formula, system, functional, remark, deuterium isotopic shift Δν in the harmonic approximation (D substituted for the defect H) [cm-1], harmonic H/D frequency ratio with the defect's H replaced by D
ZB GaAs, "pair made of the As vacancy and interstitial H, charge 0, Cs symmetry, local vibrational mode: the 3rd highest of 3, a bend or wag of H across its bond to Ga", DFT (r2SCAN), the cell may be too small, -137.1, 1.384